DFT results

- Sc3InS6 (I41/amd): r²SCAN+rVV10, without spin-orbit coupling, over all directions mean electron effective mass 0.41 m_e
- orthorhombic SiSe (#36): HSE06 with spin-orbit coupling where it matters, over all directions mean electron effective mass 0.39 m_e
- rhombohedral Ca3MoO6 (#148): DFT-r2SCAN mean electron effective mass 2.37 m_e
- tetragonal ordered CdTe0.5S0.5 (#115): r²SCAN+rVV10, without spin-orbit coupling, over all directions mean electron effective mass 0.12 m_e
- tetragonal ordered Ga0.5Al0.5Sb (#115): HSE06 with spin-orbit coupling where it matters, over all directions mean electron effective mass 0.15 m_e
- open-framework Si (Si24): HSE06 with spin-orbit coupling where it matters, over all directions mean electron effective mass 0.32 m_e; vs measured: Si (phase not stated): electron mass 0.19 m_e (light electrons (smaller of two masses))
- Ga4GeSb2Se (I-42m): HSE06 with spin-orbit coupling where it matters, over all directions mean electron effective mass 0.10 m_e
- tetragonal Mg2SnGeP4 (#82): DFT-r2SCAN mean electron effective mass 0.57 m_e
- orthorhombic InAl2N3 (#36): r²SCAN, without spin-orbit coupling, over all directions mean electron effective mass 0.28 m_e
- rhombohedral AlSe (#160): DFT-r2SCAN mean electron effective mass 0.45 m_e
- Ga2AlN3 (Cmc21): DFT-r2SCAN mean electron effective mass 0.25 m_e
- monoclinic KSnO2 (#14): r²SCAN+rVV10, without spin-orbit coupling, over all directions mean electron effective mass 0.86 m_e
- tetragonal AgAl3As2Te2 (#115): r²SCAN+rVV10, without spin-orbit coupling, over all directions mean electron effective mass 0.42 m_e
- orthorhombic Cu3VSe2S2 (#35): HSE06 with spin-orbit coupling where it matters, over all directions mean electron effective mass 2.20 m_e
- monoclinic HfSnO4 (#13): r²SCAN, without spin-orbit coupling, over all directions mean electron effective mass 0.49 m_e
- delafossite AgGaO2 (#166): HSE06 with spin-orbit coupling where it matters, over all directions mean electron effective mass 0.37 m_e
- tetragonal AgCd2InSe4 (#121): HSE06 with spin-orbit coupling where it matters, over all directions mean electron effective mass 0.11 m_e
- rhombohedral Sc2(CN2)3 (#167): r²SCAN, over all directions mean electron effective mass 2.12 m_e
- β′-MoO3: HSE06 with spin-orbit coupling where it matters, over all directions mean electron effective mass 0.69 m_e
- Ag2SiP2 (I-42d): r²SCAN, without spin-orbit coupling, over all directions mean electron effective mass 0.21 m_e
- double perovskite Ba2InNbO6, carriers: electrons: HSE06 with spin-orbit coupling where it matters, over all directions mean electron effective mass 2.39 m_e
- tetragonal AgIn5Te8 (#111): HSE06 with spin-orbit coupling where it matters, over all directions mean electron effective mass 0.13 m_e
- γ-In2Se3 (#169): r²SCAN+rVV10, without spin-orbit coupling, over all directions mean electron effective mass 0.16 m_e; vs measured: In2Se3 (phase not stated): electron mass 0.24 m_e
- trigonal HgAs2O6 (#162): r²SCAN, without spin-orbit coupling, over all directions mean electron effective mass 0.23 m_e
- rhombohedral MgCN2 (#166), carriers: electrons: HSE06 with spin-orbit coupling where it matters, over all directions mean electron effective mass 0.88 m_e
- MoOF3 (P21/c), carriers: electrons: HSE06 with spin-orbit coupling where it matters, over all directions (remark: without spin-orbit coupling) mean electron effective mass 8.46 m_e
- tetragonal ordered In0.5Al0.5Sb (#115): DFT-r2SCAN mean electron effective mass 0.12 m_e
- orthorhombic Ag2SnTe2S (#36): r²SCAN+rVV10 mean electron effective mass 0.08 m_e
- Ga4GeSb2Te (I-4), carriers: electrons: HSE06 with spin-orbit coupling where it matters, over all directions mean electron effective mass 0.07 m_e
- monoclinic Cd3SbBr2Cl (#6): HSE06 with spin-orbit coupling where it matters mean electron effective mass 0.23 m_e
- schiavinatoite (NbBO4): DFT-r2SCAN mean electron effective mass 4.74 m_e
- monoclinic Cu2HgSiTe3S (#8): HSE06 with spin-orbit coupling where it matters, over all directions mean electron effective mass 0.21 m_e